monoclinic Tl₅AcS₄ [C2/m, No. 12]; r2SCAN+rVV10; mean Tl Bader volume: 31.2 Å^3; mean Ac Bader volume: 24.4 Å^3; mean S Bader volume: 30.0 Å^3
orthorhombic La₆Zn₅Sb [Cmmm, No. 65]; DFT (r2SCAN); mean La Bader volume: 25.6 Å^3; mean Zn Bader volume: 27.3 Å^3; mean Sb Bader volume: 38.1 Å^3
monoclinic Ba₂Sr₂Pt [C2/m, No. 12]; r2SCAN+rVV10; mean Ba Bader volume: 47.3 Å^3; mean Sr Bader volume: 50.8 Å^3; mean Pt Bader volume: 50.2 Å^3
triclinic C₁₆H₉BCl₄F₂N₂O [P1̄, No. 2]; r2SCAN+rVV10; mean F Bader volume: 16.0 Å^3
orthorhombic V₁₂RhSn₃ [Pmmm, No. 47]; DFT (r2SCAN); mean V Bader volume: 12.5 Å^3; mean Rh Bader volume: 21.1 Å^3; mean Sn Bader volume: 22.2 Å^3
Li2Pd3Al [P-3m1]; DFT (r2SCAN); mean Li Bader volume: 2.9 Å^3; mean Pd Bader volume: 22.2 Å^3; mean Al Bader volume: 6.6 Å^3
tetragonal Sc₂Pt₉Au [P4/mmm, No. 123]; DFT (r2SCAN); mean Sc Bader volume: 9.0 Å^3; mean Pt Bader volume: 17.3 Å^3; mean Au Bader volume: 16.0 Å^3
monoclinic Ca₂Fe₃B₅ [C2, No. 5]; DFT (r2SCAN); mean Ca Bader volume: 13.2 Å^3; mean Fe Bader volume: 12.8 Å^3; mean B Bader volume: 11.2 Å^3
Ti3CuO [Cmcm]; DFT (r2SCAN); mean Ti Bader volume: 11.6 Å^3; mean Cu Bader volume: 20.3 Å^3; mean O Bader volume: 9.8 Å^3
La2MnNi2 [Immm]; DFT (r2SCAN); mean La Bader volume: 23.4 Å^3; mean Mn Bader volume: 18.7 Å^3; mean Ni Bader volume: 19.4 Å^3
tetragonal Fr₅AgO₂Te [P4/mmm, No. 123]; r2SCAN+rVV10; mean Fr Bader volume: 43.0 Å^3; mean Ag Bader volume: 33.0 Å^3; mean O Bader volume: 16.7 Å^3; mean Te Bader volume: 61.5 Å^3
tetragonal Hf₃NbZn₁₂ [P4/mmm, No. 123]; DFT (r2SCAN); mean Hf Bader volume: 14.8 Å^3; mean Nb Bader volume: 15.8 Å^3; mean Zn Bader volume: 15.9 Å^3
monoclinic La₆GeAs₅ [C2/m, No. 12]; r2SCAN+rVV10; mean La Bader volume: 23.3 Å^3; mean Ge Bader volume: 36.5 Å^3; mean As Bader volume: 35.7 Å^3
orthorhombic Y₂ZrNi₂ [Immm, No. 71]; DFT (r2SCAN); mean Y Bader volume: 17.6 Å^3; mean Zr Bader volume: 22.5 Å^3; mean Ni Bader volume: 23.6 Å^3
tetragonal Sc₄SnSe₃ [I4/mmm, No. 139]; DFT (r2SCAN); mean Sc Bader volume: 11.9 Å^3; mean Sn Bader volume: 35.6 Å^3; mean Se Bader volume: 30.3 Å^3
orthorhombic RbTh₂Se₆ [Immm, No. 71]; r2SCAN+rVV10; mean Rb Bader volume: 27.8 Å^3; mean Th Bader volume: 21.1 Å^3; mean Se Bader volume: 31.8 Å^3
monoclinic Pd₈GaBi₂ [C2/m, No. 12]; DFT (r2SCAN); mean Pd Bader volume: 16.9 Å^3; mean Ga Bader volume: 11.8 Å^3; mean Bi Bader volume: 19.8 Å^3
monoclinic NaSrMnBr₅ [C2/c, No. 15]; r2SCAN+U+rVV10; mean Na Bader volume: 11.4 Å^3; mean Sr Bader volume: 19.6 Å^3; mean Mn Bader volume: 15.2 Å^3; mean Br Bader volume: 44.6 Å^3
monoclinic Ca₂MgScSe₄ [P2/m, No. 10]; DFT (r2SCAN); mean Ca Bader volume: 13.6 Å^3; mean Mg Bader volume: 6.2 Å^3; mean Sc Bader volume: 11.8 Å^3; mean Se Bader volume: 34.7 Å^3
half-Heusler DyNiBi; DFT (r2SCAN); mean Dy Bader volume: 17.3 Å^3; mean Ni Bader volume: 17.4 Å^3; mean Bi Bader volume: 31.7 Å^3
cubic InSnF₆ [Fm3̄m, No. 225]; DFT (r2SCAN); mean In Bader volume: 12.1 Å^3; mean Sn Bader volume: 12.2 Å^3; mean F Bader volume: 17.3 Å^3
CuGaO2 [I-42d]; DFT (r2SCAN); mean Cu Bader volume: 13.1 Å^3; mean Ga Bader volume: 8.6 Å^3; mean O Bader volume: 12.6 Å^3
trigonal LuF₃ (lutetium trifluoride) [P3̄m1, No. 164]; DFT (r2SCAN); mean Lu Bader volume: 11.4 Å^3; mean F Bader volume: 14.6 Å^3
LiPa5Se8 [I-4]; DFT (r2SCAN); mean Li Bader volume: 4.2 Å^3; mean Pa Bader volume: 21.7 Å^3; mean Se Bader volume: 27.5 Å^3
orthorhombic Ti₂Sn [Cmcm, No. 63]; DFT (r2SCAN); mean Ti Bader volume: 14.0 Å^3; mean Sn Bader volume: 27.7 Å^3
monoclinic Cs₃KNp₂Se₆ [C2/m, No. 12]; r2SCAN+rVV10; mean Cs Bader volume: 38.9 Å^3; mean K Bader volume: 21.3 Å^3; mean Np Bader volume: 21.1 Å^3; mean Se Bader volume: 39.0 Å^3
Ba3Ag2Zn [Pnma]; DFT (r2SCAN); mean Ba Bader volume: 35.6 Å^3; mean Ag Bader volume: 42.7 Å^3; mean Zn Bader volume: 28.6 Å^3
tetragonal Ca₄Au₃As [I4/mmm, No. 139]; DFT (r2SCAN); mean Ca Bader volume: 13.8 Å^3; mean Au Bader volume: 32.8 Å^3; mean As Bader volume: 34.4 Å^3
orthorhombic LaNi₃Ir₂ [Cmmm, No. 65]; DFT (r2SCAN); mean La Bader volume: 18.8 Å^3; mean Ni Bader volume: 11.8 Å^3; mean Ir Bader volume: 19.1 Å^3
Zr3Ir2AuZn3 [P-62m]; DFT (r2SCAN); mean Zr Bader volume: 13.7 Å^3; mean Ir Bader volume: 24.2 Å^3; mean Au Bader volume: 22.9 Å^3; mean Zn Bader volume: 14.4 Å^3
tetragonal C₁₀H₄Cl₈N₂Zn [P4₂nm, No. 102]; r2SCAN+rVV10; mean Zn Bader volume: 12.2 Å^3; mean C Bader volume: 9.3 Å^3; mean N Bader volume: 13.6 Å^3; mean H Bader volume: 5.6 Å^3; mean Cl Bader volume: 30.1 Å^3
orthorhombic CeRh [Cmcm, No. 63]; DFT (r2SCAN); mean Ce Bader volume: 20.1 Å^3; mean Rh Bader volume: 23.2 Å^3